Computed values

* amorphous InGaZnO4 of low density (5.53 g/cm³), O atom (bonded to 1 In, 1 Ga and 2 Zn; to 1 In and 2 Ga without the defect; 2.90 Å from the defect) at interstitial H (charge -1; as a hydroxyl; nearest metals Zn at 2.4 Å, Ga at 2.5 Å, In at 2.5 Å, In at 2.8 Å and Ga at 3.2 Å): r2SCAN (remark: such values missed their lab check; a learned potential made the glass; metals trap two of the electrons, and in HSE06 such forms are almost never as stable as charge +1; includes a lasting rearrangement of the glass; the sign means little, as η is near 1) ¹⁷O NMR quadrupolar coupling parameter C_Q -2.13 MHz, asymmetry η_Q of the quadrupole coupling tensor 0.90